Simulation summary

Task: estimate the MACE-MPA-0 (machine-learned potential) result for CoAlSi in F-43m (remark: without LO-TO splitting).
Answer: highest zone-center phonon 294 cm⁻¹